First-principles data

Compound & Space group & Theory & Remark & Highest optical phonon frequency at Γ [cm-1] \\
\hline
CrPt4Ni3 & I4/mmm & PET-OMat-S (machine-learned potential) & without LO-TO splitting & 260 \\